Li$_2$PrBr$_3$ in R3m
functional: r²SCAN
density: 4.71 g/cm³
energy above competing phases: 44 meV/atom
states at Fermi level: 0.06 per eV per atom

Ba$_3$Sc$_2$O$_5$Te in P4/mmm
functional: r²SCAN
net moment: 0.00 μB/atom

Ce5Sm2O13 in R3m
functional: r²SCAN
remark: without LO-TO splitting
top optical phonon: 605 cm-1

ZrAuAl in Pnma
functional: r²SCAN
volume: 18.5 Å³/atom

Mg2TiGeO6 in R3
functional: r²SCAN
volume: 10.0 Å³/atom

RaSrAs$_2$ in P-62m, temperature: 300
functional: r²SCAN+rVV10
share of the heat-carrying phonons' scattering that is by four-phonon collisions at 300 K by the Boltzmann equation in r2SCAN: 6 %
free path beyond which half of the heat is carried at 300 K by the Boltzmann equation in r2SCAN: 30.3 nm

CoPS in P213
functional: r²SCAN
energy of formation: -0.59 eV/atom

PbPa2ZrO8 in I-4
functional: HSE06
calculated band gap: 2.67 eV

TlReO4 in P21
functional: HSE06
calculated least direct gap: 4.68 eV

YCI in C2/m, wavelength: 633, thickness: 10
functional: PBEsol, from the optical spectrum
plasma energy of the free electrons: 2.80 eV

Zr$_2$PTe$_2$ in R-3m
functional: r²SCAN+rVV10
exfoliation energy: 23.0 meV/Å²

NaLaNb4O12 in P2
functional: at 0 K, r²SCAN
largest clamped Pockels coefficient r: 36.02 pm/V
clamped n³r in the best direction: 411.8 pm/V
largest clamped n³r over the permittivity along the field: 8.12 pm/V